Simulation summary

When YOF(0001)/SbI₃(0001) is calculated with r²SCAN+rVV10 with HSE06 band edges, the VBO (YOF relative to SbI₃) is -1.37 eV and the CBO (YOF relative to SbI₃) is 3.10 eV.
When Se(101̄0)/RbO(011) is calculated with r²SCAN+rVV10 with HSE06 band edges, the VBO (Se relative to RbO) is -0.674 eV and the CBO (Se relative to RbO) is -2.60 eV.
We ran r²SCAN+rVV10 with HSE06 band edges on SiO₂(001) (I4̄2d)/Mg₂NF(001) and found that its VBO (SiO₂ relative to Mg₂NF) is -3.81 eV and its CBO (SiO₂ relative to Mg₂NF) is 0.342 eV.
When PbI₂(0001) [4H polytype]/VS₄(111̄) is calculated with r²SCAN+rVV10 with HSE06 band edges, the VBO (PbI₂ relative to VS₄) is -1.15 eV and the CBO (PbI₂ relative to VS₄) is -0.508 eV.
When Cu₃VSe₄(100)/tetragonal HfO₂(001) is calculated with r²SCAN+rVV10 with HSE06 band edges, the VBO (Cu₃VSe₄ relative to HfO₂) is 4.48 eV and the CBO (Cu₃VSe₄ relative to HfO₂) is -0.129 eV.
We ran r²SCAN+rVV10 with HSE06 band edges on P3221 SiO2(01-11) on P213 RuSi(110) and found that its VBO (SiO₂ relative to RuSi) is -4.03 eV and its CBO (SiO₂ relative to RuSi) is 3.14 eV.
When FeF₂(101)/BaNiO₃(101̄0) is calculated with r²SCAN+rVV10 with HSE06 band edges, the VBO (FeF₂ relative to BaNiO₃) is 0.708 eV and the CBO (FeF₂ relative to BaNiO₃) is 1.22 eV.
When cubic CdS(110)/CuInSe₂(110) is calculated with r²SCAN+rVV10 with HSE06 band edges, the VBO (CdS relative to CuInSe₂) is -1.12 eV and the CBO (CdS relative to CuInSe₂) is 0.245 eV. Experimentally, the interface of CdS with CuInSe2 has a valence band offset of 0.8 eV (in size, single crystal, (011) face, 298 K, unreacted interface, CdS deposited at room temperature on cleaved face, photoemission) and a conduction band offset of 0.31 eV (in size, (001) face, CdS on decapped CuInSe2(001), photoemission).
When MnPS₃(001)/hexagonal MoTe₂(0001) is calculated with r²SCAN+rVV10 with HSE06 band edges, the VBO (MnPS₃ relative to MoTe₂) is -1.74 eV and the CBO (MnPS₃ relative to MoTe₂) is 0.0409 eV.
We ran r²SCAN+rVV10 with HSE06 band edges on ZnWO₄(010)/CuInS₂(101) and found that its VBO (ZnWO₄ relative to CuInS₂) is -2.07 eV and its CBO (ZnWO₄ relative to CuInS₂) is 1.09 eV.
When SrGd₂O₄(100)/Al₅C₃N(0001) is calculated with r²SCAN+rVV10 with HSE06 band edges (remark: 4f levels left out), the VBO (SrGd₂O₄ relative to Al₅C₃N) is -1.64 eV and the CBO (SrGd₂O₄ relative to Al₅C₃N) is 1.15 eV.
When BaGeF₆(011̄2)/GaAs(110) is calculated with r²SCAN+rVV10 with HSE06 band edges, the VBO (BaGeF₆ relative to GaAs) is -5.96 eV and the CBO (BaGeF₆ relative to GaAs) is 1.29 eV.
When C-type Pr₂O₃(110)/ZnGa₂O₄(110) is calculated with r²SCAN+rVV10 with HSE06 band edges (remark: 4f levels left out), the VBO (Pr₂O₃ relative to ZnGa₂O₄) is 0.773 eV and the CBO (Pr₂O₃ relative to ZnGa₂O₄) is 1.40 eV.
When WO₃(001)/tetragonal HfO₂(001) is calculated with r²SCAN+rVV10 with HSE06 band edges, the VBO (WO₃ relative to HfO₂) is -1.25 eV and the CBO (WO₃ relative to HfO₂) is -5.89 eV.
We ran r²SCAN+rVV10 with HSE06 band edges on SnS₂(0001)/CaMg₂N₂(0001) and found that its VBO (SnS₂ relative to CaMg₂N₂) is -1.75 eV and its CBO (SnS₂ relative to CaMg₂N₂) is -2.78 eV.
We ran r²SCAN+rVV10 with HSE06 band edges on 6H SiC(0001)A/BP(111)B and found that its VBO (SiC relative to BP) is -1.11 eV and its CBO (SiC relative to BP) is -0.141 eV.